According to r²SCAN+U, Cs$_{2}$V$_{4}$O$_{9}$ (space group P4$_{2}$/m, no. 84) (at a temperature of 600 K) has a frequency below which heat is carried (50%) of 89 cm-1 and a frequency below which heat is carried (90%) of 558 cm-1.